{"compound": "reaction Al(N(CH3)2)2* + ZrBr4* → Al(N(CH3)2)2Br* + ZrBr3* on Al-terminated D023-ZrAl3(110)", "method": "harmonic transition-state theory on RPBE//rev-vdW-DF2", "lg(kf/s⁻¹) at 200 °C, site-normalised, unit coverages": 5.6, "lg(kf/s⁻¹) at 300 °C, site-normalised, unit coverages": 6.9, "lg(kf/s⁻¹) at 400 °C, site-normalised, unit coverages": 7.7, "log₁₀(k_−1/s⁻¹), reverse step, per site with θ = 1 for each reacting adsorbate, T = 300 °C": 10.6}
{"compound": "iridium oxide", "space_group": "P4_2/mnm, no. 136", "system": "Ag_i defect", "method": "RPBE on r²SCAN geometries", "remark": "not checked against measurements", "dissolution energy of Ag, referenced to bulk Ag [eV]": 5.79}